## FeSc2RuTe6 (F222)
r2SCAN+rVV10 results
theoretical energy gap: 0.00 eV

## ScMnMg3N4 (Cm, No. 8)
HSE06 hybrid DFT results
theoretical energy gap: 2.17 eV

## CuCa2LiSeS2 (R3m, No. 160)
HSE06 hybrid DFT results
theoretical energy gap: 2.53 eV

## Ti2HfC3 (Immm, No. 71)
r2SCAN meta-GGA results
theoretical energy gap: 0.00 eV

## Fe4LaSi2 (P4/nmm, No. 129)
r2SCAN meta-GGA results
theoretical energy gap: 0.00 eV

## Zr2CaSrN2S2F2 (Pmm2, No. 25)
HSE06 hybrid DFT results
theoretical energy gap: 2.90 eV

## SiSO4 (P1)
r2SCAN+rVV10 results
theoretical energy gap: 1.38 eV

## TiMnN2 (P2/c, No. 13)
SCAN results
theoretical energy gap: 0.00 eV